DFT results

clean Ru(0001) vs. SiOCH modelled as methylated a-SiO₂ with 2.8 Si-CH₃/nm² and 1.4 OH/nm², initial uptake of tricarbonyl(2,3-dimethylbutadiene)ruthenium after the inhibitor 3-hexyne (100 Pa; a full layer wherever it stays), precursor partial pressure 10 Pa
functional: transition-state theory on optB88-vdW//r2SCAN+rVV10 (no better than guessing on published processes)
remark: r2SCAN+rVV10 missed its lab check on sticking probabilities; first steps on ideal surfaces, not a film's selectivity; one patch of a glass that a learned potential made; the limits are for a further step that takes 1 s or no time; the slab may have a lower form; this approach missed its lab check on selectivity; uptake on Ru(0001) is rough; uptake on SiOCH may be too low
lower limit of log10 of the uptake-rate ratio Ru(0001)/SiOCH at 250 °C: -9.9
lower limit of log10 of the uptake-rate ratio Ru(0001)/SiOCH at 350 °C: -8.3
upper limit of log10(R_Ru(0001)/R_SiOCH) for uptake at 250 °C: -8.0
upper limit of log10(R_Ru(0001)/R_SiOCH) for uptake at 350 °C: -5.8